Task: estimate the DFT-LDA result for monoclinic Pb6STeSe4 (Cm, no. 8) (remark: doubtful: it includes the strain energy of another functional's geometry).
Answer: alloy formation enthalpy from the C2/m parent compounds Pb6STe5 and Pb6SSe5 3.751 meV atom⁻¹

Task: estimate the DFT (PBEsol) result for monoclinic Pb6STe4Se (Cm, no. 8).
Answer: alloy formation enthalpy from the C2/m parent compounds Pb6STe5 and Pb6SSe5 3.065 meV atom⁻¹